DFT results

As3 In8 Sb5 (R3m), Va_In (q = 0) center (site 2 of 8), 48-atom supercell, elemental reference states by LDA (remark: doubtful: it includes the strain energy of another functional's geometry) => formation enthalpy 2.50 eV
Ce4 Co1 La2 Sn2 (Amm2) by PET-OMat-S (machine-learned potential) (remark: doubtful: it relaxed to a cell whose proportions differ from the given one's by over 8%) => average volume per atom 28.4 Å³ per atom
Mg3 Nb2 O8 (C2/m), S_O center (next to 1 Nb), substitution level 1/16 by PBEsol => lattice parameter along the a axis 10.49 Å, cell length b 6.087 Å, c 5.178 Å, ⟨d_NN⟩ at the dopant site 2.398 Å, lattice volume change on a per-atom basis 0.458 %
Rh3 W1 (P63/mmc), Cu_W center, substitution level 1/6 by r2SCAN => lattice parameter along the a axis 5.444 Å, c 4.345 Å, mean dopant–neighbour distance over the 12 closest atoms 2.714 Å, lattice volume change on a per-atom basis -0.700 %
Cu2 Pt2 Y1 (I4/mmm), Cu_i (q = 0) center, 25-atom supercell, elemental reference states by mBEEF (remark: doubtful: it includes the strain energy of another functional's geometry) => formation enthalpy 0.58 eV
PtIBrCl (C2) by r2SCAN => electron band mass 0.77 m0
ScIrGa (Pnma), (100) surface, 12.6 Å film by r2SCAN => computed band gap 0.00 eV
F1 H4 K5 (100) (Immm), 3.9 Å thick by HISS => valence band maximum below the vacuum level 4.50 eV
Nb4C2SiGe (P-6m2), (11-20) surface, 8.0 Å film by r2SCAN => density of states within about 0.2 eV of the Fermi energy 0.454 states/eV per atom
Ge3 Pd1 Pt5 (Amm2) by PET-OMat-S (machine-learned potential) => formation energy per atom -0.40 eV atom⁻¹
Pd2 Rh1 Sn3 Y3 (P31m), Ge_Sn center, substitution level 1/9 by PET-MAD-S 1.6 (machine-learned potential) => energy of substitution 0.18 eV
Mo1 W5 (110) (P4/mmm), 4.5 Å thick by PBEsol => surface energy per unit area 3.35 J/m^2